DFT results

## tetragonal V₂Mo₃Zn₈Al₇ intermetallic (I4/mmm, #139)
r2SCAN results
magnetic moment: 0.03 Bohr magnetons per atom

## monoclinic AsFeMn₄Sb₄ (C2/c, #15)
r2SCAN results
D_calc: 6.86 g/cm^3
energy relative to competing phases: 54 meV per atom
cohesive energy (E_coh): 3.24 eV per atom
D(E_F): 0.37 per eV per atom